| crystal | case | method | remark | result |
|---|---|---|---|---|
| a-InGaZnO (In:Ga:Zn = 1:4:1) | Ga atom (bonded to 5 O; 3.85 Å from the defect) at an O vacancy holding one H (charge +1; as H on metal; the missing O was bonded to 1 In, 1 Ga and 2 Zn; nearest metals Zn at 1.9 Å, Zn at 1.9 Å, In at 2.2 Å, Ga at 2.5 Å and Ga at 3.6 Å) | LAK on r²SCAN geometries | such values missed their lab check; a learned potential made the glass; the sign means little, as η is near 1 | C_Q(⁷¹Ga) -8.8 MHz |
| amorphous In-Ga-O with In:Ga = 1:5 | Ga atom (bonded to 4 O; to 5 O without the defect; 3.96 Å from the defect) at an O vacancy holding one H (charge -1; as H on metal; the missing O was bonded to 1 In and 2 Ga; nearest metals Ga at 1.3 Å, Ga at 2.0 Å, In at 2.2 Å, Ga at 3.5 Å and Ga at 3.6 Å) | r2SCAN | such values missed their lab check; a learned potential made the glass; metals trap two of the electrons, and in HSE06 such forms are almost never as stable as charge +1; the sign means little, as η is near 1 | C_Q(⁷¹Ga) -17.6 MHz; quadrupolar asymmetry 0.92 |
| amorphous In-Ga-O with In:Ga = 1:1 | Ga atom (bonded to 5 O; 3.80 Å from the defect) at interstitial H (charge -1; as H on metal; nearest metals Ga at 1.5 Å, Ga at 1.7 Å, Ga at 2.9 Å, In at 3.0 Å and In at 3.3 Å) | HSE06 on r²SCAN geometries | such values missed their lab check; a learned potential made the glass; usually not the lowest form at this charge | C_Q(⁷¹Ga) -15.5 MHz |
| a-InGaZnO (In:Ga:Zn = 1:2:1) | Ga atom (bonded to 4 O; to 5 O without the defect; 2.35 Å from the defect) at an O vacancy (charge +2; the missing O was bonded to 1 In and 2 Ga; nearest metals Ga at 2.1 Å, Ga at 2.3 Å, In at 3.2 Å, In at 3.4 Å and Ga at 3.5 Å) | LAK on r²SCAN geometries | such values missed their lab check; a learned potential made the glass; the structure isn't a minimum in HSE06; includes a lasting rearrangement of the glass | C_Q(⁷¹Ga) 34.4 MHz |
| a-InGaZnO (In:Ga:Zn = 1:3:2) | Ga atom (bonded to 4 O at 1.80 to 1.86 Å) (the lower in coupling of 2 such), quenched sample no. 6, free of defects | r²SCAN with semicore states | such values missed their lab check; a learned potential made the glass | C_Q(⁷¹Ga) -11.2 MHz |
| amorphous Ga-Zn-O with Ga:Zn = 5:1 | Ga atom (bonded to 5 O; 3.37 Å from the defect) at interstitial H (charge -1; as a hydroxyl; nearest metals Ga at 2.4 Å, Ga at 2.6 Å, Ga at 2.7 Å, Zn at 3.0 Å and Ga at 3.2 Å) | LAK on r²SCAN geometries | such values missed their lab check; a learned potential made the glass; metals trap two of the electrons | C_Q(⁷¹Ga) 16.9 MHz |
| low-density amorphous structure of InGaZnO$_{4}$ at 5.24 grams per cubic centimetre | Ga atom (bonded to 4 O; 3.41 Å from the defect) at an O vacancy with one H 2.6 Å away (charge -1; as H on metal; the missing O was bonded to 2 In and 2 Zn; the metals nearest to the vacant site are In at 1.6 Å, In at 2.0 Å, Zn at 2.2 Å, Zn at 2.3 Å and Ga at 3.4 Å) | r2SCAN | such values missed their lab check; a learned potential made the glass; metals trap two of the electrons, and in HSE06 such forms are almost never as stable as charge +1 | C_Q(⁷¹Ga) 23.6 MHz; quadrupolar asymmetry 0.12 |
| a-InGaZnO (In:Ga:Zn = 3:1:1) | Ga atom (bonded to 4 O; 3.05 Å from the defect) at interstitial H (charge -1; as H on metal; nearest metals Zn at 1.6 Å, In at 2.0 Å, In at 2.7 Å, Ga at 3.1 Å and In at 3.4 Å) | HSE06 on r²SCAN geometries | such values missed their lab check; a learned potential made the glass; usually not the lowest form at this charge | C_Q(⁷¹Ga) 23.6 MHz |
| amorphous Ga-Zn-O with Ga:Zn = 2:1 | Ga atom (neighbours O at 1.82, 1.84, 1.86 and 1.90 Å; nearest metal Ga at 3.02 Å; 2.58 Å from the defect) at interstitial H (charge +1; as a hydroxyl; nearest metals Ga at 2.4 Å, Zn at 2.5 Å, Ga at 2.5 Å, Ga at 2.6 Å and Zn at 3.3 Å) | HSE06 on r²SCAN geometries | such values missed their lab check; a learned potential made the glass | C_Q(⁷¹Ga) 21.6 MHz; quadrupolar asymmetry 0.68 |
| a-InGaZnO (In:Ga:Zn = 2:3:1) | Ga atom (bonded to 4 O; to 5 O without the defect; 3.69 Å from the defect) at interstitial H (charge -1; as H on metal; nearest metals In at 1.9 Å, In at 2.0 Å, Ga at 3.0 Å, Ga at 3.2 Å and In at 3.4 Å) | r2SCAN | such values missed their lab check; a learned potential made the glass; the structure isn't a minimum in HSE06; usually not the lowest form at this charge | C_Q(⁷¹Ga) -17.7 MHz; quadrupolar asymmetry 0.60 |
| amorphous In-Ga-O with In:Ga = 1:2 | Ga atom (bonded to 5 O at 1.82 to 2.12 Å), quenched sample no. 4, free of defects | r²SCAN with semicore states | such values missed their lab check; a learned potential made the glass | C_Q(⁷¹Ga) 16.0 MHz |
| a-InGaZnO (In:Ga:Zn = 2:1:3) | Ga atom (bonded to 5 O; to 4 O without the defect; 2.87 Å from the defect) at interstitial H (charge +1; as a hydroxyl; nearest metals Zn at 2.6 Å, Ga at 2.8 Å, In at 2.8 Å, In at 2.8 Å and Ga at 2.9 Å) | HSE06 on r²SCAN geometries | such values missed their lab check; a learned potential made the glass; includes a lasting rearrangement of the glass | C_Q(⁷¹Ga) 22.1 MHz |
| amorphous Ga-Zn-O with Ga:Zn = 1:1 | Ga atom (bonded to 5 O; 2.62 Å from the defect) at interstitial H (charge +1; as a hydroxyl; nearest metals Zn at 2.3 Å, Ga at 2.3 Å, Zn at 2.4 Å, Ga at 2.6 Å and Ga at 2.6 Å) | HSE06 on r²SCAN geometries | such values missed their lab check; a learned potential made the glass | C_Q(⁷¹Ga) 21.3 MHz |
| amorphous Ga-Zn-O with Ga:Zn = 1:2 | Ga atom (bonded to 4 O; 2.71 Å from the defect) at interstitial H (charge -1; as H on metal; nearest metals Zn at 1.7 Å, Zn at 1.7 Å, Zn at 2.6 Å, Ga at 2.7 Å and Zn at 2.7 Å) | LAK on r²SCAN geometries | such values missed their lab check; a learned potential made the glass; usually not the lowest form at this charge | C_Q(⁷¹Ga) 16.6 MHz |
| amorphous In-Ga-Zn oxide (In:Ga:Zn = 1:1:2) | Ga atom (bonded to 4 O; 2.91 Å from the defect) at an O vacancy (charge +2; the missing O was bonded to 2 Ga and 1 Zn; nearest metals Zn at 2.6 Å, Ga at 2.9 Å, Ga at 3.0 Å, Zn at 3.1 Å and Zn at 3.2 Å) | HSE06 on r²SCAN geometries | such values missed their lab check; a learned potential made the glass; includes a lasting rearrangement of the glass | C_Q(⁷¹Ga) 36.4 MHz |
| amorphous In-Ga-Zn oxide (In:Ga:Zn = 1:3:6) | Ga atom (bonded to 4 O; 2.70 Å from the defect) at an O vacancy holding one H (charge +1; as H on metal; the missing O was bonded to 1 Ga and 3 Zn; nearest metals Zn at 1.7 Å, Zn at 2.1 Å, Ga at 2.7 Å, Zn at 2.7 Å and Ga at 3.5 Å) | LAK on r²SCAN geometries | such values missed their lab check; a learned potential made the glass | C_Q(⁷¹Ga) 31.1 MHz |
| amorphous In-Ga oxide (In:Ga = 2:1) | Ga atom (bonded to 5 O; 3.47 Å from the defect) at an O vacancy holding two H (charge +2; as one H on metal and a hydroxyl; the missing O was bonded to 2 In and 2 Ga; nearest metals Ga at 1.9 Å, In at 2.2 Å, In at 2.3 Å, Ga at 3.3 Å and Ga at 3.5 Å) | r2SCAN | such values missed their lab check; a learned potential made the glass | C_Q(⁷¹Ga) 16.4 MHz; quadrupolar asymmetry 0.62 |
| amorphous Ga2O3 | Ga atom (bonded to 4 O at 1.81 to 1.88 Å), defect-free, quenched sample 6 | r²SCAN with semicore states | such values missed their lab check; a learned potential made the glass | C_Q(⁷¹Ga) 14.8 MHz |
| amorphous Ga-Zn-O with Ga:Zn = 1:5 | Ga atom (bonded to 4 O; 3.85 Å from the defect) at an O vacancy holding one H (charge +1; as H on metal; the missing O was bonded to 1 Ga and 3 Zn; nearest metals Ga at 1.8 Å, Zn at 2.1 Å, Zn at 2.6 Å, Zn at 2.8 Å and Ga at 3.2 Å) | r2SCAN | such values missed their lab check; a learned potential made the glass | C_Q(⁷¹Ga) 33.8 MHz; quadrupolar asymmetry 0.67 |
| a-InGaZnO (In:Ga:Zn = 4:2:3) | Ga atom (neighbours O at 1.82, 1.86 and 1.93 Å; H at 1.56 Å; nearest metal Zn at 2.84 Å; 1.56 Å from the defect) at an O vacancy holding one H (charge -1; as H on metal; the missing O was bonded to 1 In, 1 Ga and 1 Zn; nearest metals Ga at 1.8 Å, Zn at 2.5 Å, In at 2.6 Å, Zn at 3.0 Å and In at 3.5 Å) | LAK on r²SCAN geometries | such values missed their lab check; a learned potential made the glass; it may ionize in a larger cell; metals trap two of the electrons, and in HSE06 such forms are almost never as stable as charge +1; the sign means little, as η is near 1 | C_Q(⁷¹Ga) 27.3 MHz; quadrupolar asymmetry 0.90 |
| amorphous In-Ga-Zn oxide (In:Ga:Zn = 4:1:1) | Ga atom (bonded to 4 O at 1.84 to 1.90 Å), defect-free, quenched sample 6 | r²SCAN with semicore states | such values missed their lab check; a learned potential made the glass | C_Q(⁷¹Ga) 19.7 MHz |
| amorphous In-Ga-Zn oxide (In:Ga:Zn = 3:2:1) | Ga atom (bonded to 4 O at 1.83 to 1.90 Å), defect-free, quenched sample 3 | r²SCAN with semicore states | such values missed their lab check; a learned potential made the glass | C_Q(⁷¹Ga) -19.7 MHz |